First-principles data

Task: estimate the AM05 result for VIrRhCo (Pmmm, orthorhombic) (at 2 gigapascals).
Answer: N(E) within ~0.2 eV of EF 0.613 states/eV per atom and ⟨vF⟩ 4.140 10⁵ m/s

Q: What does DFT-HSE06 give for CaPt4In2Sn (R-3m, rhombohedral)?
A: The average volume per atom is 18.6 Å3/atom.

Task: estimate the DFT-HSE06 result for Sr3Fe2O4I2 (I4/mmm, tetragonal).
Answer: highest spin magnetic moment among all atomic sites 3.739 μ_B

Task: estimate the vdW-DF2 result for Hf2Co6B (Fm-3m, cubic).
Answer: E_form -0.42 eV atom⁻¹

Task: estimate the DFT-r2SCAN result for Pb3CdSe4 (P4/mmm, tetragonal) (-1.5% strain applied along the [110] axis).
Answer: ΔE vs. the undeformed cell 2.566 meV/atom and σ_uniaxial (tensile > 0) -1.914 GPa

Task: estimate the PBEsol+DMFT result for Ni9BiSb2O3 (P-3m1).
Answer: largest screened d-shell local moment in the paramagnetic phase 0.349 μ_B, largest equal-time local magnetic moment of any d shell 1.042 μ_B and QP mass enhancement 2.541

Q: What does DFT-r2SCAN give for Cd4SnSe2Te3 (R-3m, rhombohedral)?
A: The theoretical density is 6.840 g cm⁻³, the mean NN distance is 2.976 Å, the cell length a is 4.252 Å, the length of lattice vector c is 51.60 Å and the mean bond length between the Cd site and its 6 nearest neighbours is 2.998 Å.

Task: estimate the MACE-MPA-0 (machine-learned potential) result for TaCo4Au (F-43m, cubic) (remark: without LO-TO splitting).
Answer: highest Γ-point phonon frequency 288 cm-1

Task: estimate the DFT-PBEsol result for In7PN4Sb2 (R3m, rhombohedral).
Answer: average volume per atom 20.8 Å3/atom

Q: What does AK13 give for Ca2Sr2SiGe (P-4m2, tetragonal) (remark: doubtful)?
A: The CBM effective mass is 0.86 m_0.

Q: What does CAM-B3LYP give for Tl3SeO4F (I4/mcm, tetragonal)?
A: The computed minimum direct band gap is 7.113 eV.

Q: What does AM05 give for MoRu2Zn (Fm-3m, cubic)?
A: The N(E) within ~0.2 eV of EF is 0.257 states/eV per atom, the ⟨vF⟩ is 4.794 10⁵ m/s, the VRH shear modulus G is 104.3 GPa, the E_Hill is 277.7 GPa, the elastic constant C11 is 383.7 GPa and the elastic constant C12 is 220.0 GPa.

Q: What does GLLB-SC give for ScSiSe3 (R-3, rhombohedral)?
A: The directionally averaged hole effective mass (harmonic mean) is 2.502 m_0.

Q: What does PET-MAD-S 1.6 (machine-learned potential) give for Mg2Sc6N (Fm-3m, cubic)?
A: The bulk modulus is 67 GPa.

Q: What does DFT-PBEsol give for RbGeBi (P63mc) (+3.6% shear strain between [1-100] and [0001])?
A: The ΔE vs. the undeformed cell is 1.899 meV/atom and the τ is 0.475 GPa.

Task: estimate the DFT-r2SCAN result for LiBi3O8 (C2/m).
Answer: theoretical density 7.608 g cm⁻³, mean NN distance 2.031 Å, cell length a 9.570 Å, unit-cell edge length b 5.547 Å, length of lattice vector c 6.266 Å and lattice parameter β (conventional cell) 91.24 °

Q: What does PET-MAD-S 1.6 (machine-learned potential) give for IrN2 (P21/c) (-1.5% biaxial strain in the (100) plane)?
A: The ΔE vs. the undeformed cell is 10.73 meV/atom and the avg. in-plane stress (+ = tension) is -12.68 GPa.

Task: estimate the DFT-r2SCAN result for Sc3GaAl2N6 (Cm, monoclinic) (-0.8% strain applied along the [001] axis).
Answer: directionally averaged hole effective mass (harmonic mean) 0.622 m_0, ΔE vs. the undeformed cell 0.683 meV/atom and σ_uniaxial (tensile > 0) -2.063 GPa

Task: estimate the TASK result for gallium selenide (Pnnm, orthorhombic).
Answer: median optical transition energy 4.888 eV

Task: estimate the SevenNet-l3i5 (machine-learned potential) result for MgCd3S2Se2 (R3m, rhombohedral).
Answer: lowest ω_opt(Γ) (< 0 if imaginary) 30.57 cm-1

Task: estimate the LAK result for CaSbO3 (R-3, rhombohedral).
Answer: median optical transition energy 6.867 eV

Task: estimate the PET-OMat-S (machine-learned potential) result for Pd3Sb (Pm-3m, cubic) (keeping the Ni3Sb lattice).
Answer: VRH shear modulus G 123.6 GPa, E_Hill 342.6 GPa, elastic constant C11 599.7 GPa, elastic constant C12 452.3 GPa, elastic constant C44 174.8 GPa and Poisson's ratio (Voigt–Reuss–Hill average) 0.386

Task: estimate the DFT-PBEsol result for VIr4Fe3 (I4/mmm, tetragonal) (remark: not the ground state; doubtful: it relaxed to a cell whose proportions differ from the given one's by over 8%).
Answer: bulk modulus 262 GPa

Task: estimate the N12 result for InCu3Se2 (C2/m, monoclinic) (remark: doubtful: it includes the strain energy of another functional's geometry).
Answer: E_form -0.14 eV atom⁻¹